{"compound": "amorphous InGaZnO4 of low density (5.24 g/cm³)", "system": "O atom (bonded to 1 In, 1 Ga and 1 Zn; 3.54 Å from the defect) at an O vacancy holding one H (charge -1; as H on metal; the missing O was bonded to 2 Ga and 2 Zn; nearest metals Ga at 1.8 Å, Zn at 2.5 Å, Ga at 2.9 Å, In at 3.3 Å and Zn at 3.5 Å)", "method": "r2SCAN", "remark": "not checked against measurements; a learned potential made the glass; it may ionize in a larger cell; metals trap two of the electrons, and in HSE06 such forms are almost never as stable as charge +1; includes a lasting rearrangement of the glass; without the cell's charged background, about 0.2 eV higher per unit of positive charge; with the core hole its sign may differ", "initial-state O 1s binding energy relative to the average for oxygen in the defect-free film [eV]": -0.31, "initial-state ΔBE(O 1s) vs. the same atom without the defect [eV]": -0.02}